r2SCAN+rVV10 gives the reaction [C5H7N2]* + Ru(tmm)(CO)3 → [C5H7N2]Ru(tmm)(CO)2* + CO (Ru(tmm)(CO)3 = tricarbonyl(trimethylenemethane)ruthenium) at a full inhibitor layer of 1,3-dimethylimidazol-2-ylidene (bound by IMe → C5H7N2* + ½ H2; 3.4 per nm²) on clean (100)-oriented TiN surface (1.78 nm² cell) (remark: not checked against measurements; from a constrained structure, not a true saddle; its electronic state is in doubt) an activation energy E$_a$ referenced to the adsorbed state of 4.07 eV.

r2SCAN+rVV10 gives the reaction Si-H* + RuO4 → Si-(RuO4·H)* on Si(110) surface with each topmost Si atom capped by one hydrogen atom (1.25 nm² cell) (remark: this method missed its lab check on barriers; a lower path may exist; a lower, reacted state exists; an electron probably moves on adsorption) an activation energy E$_a$ referenced to the adsorbed state of 0.17 eV.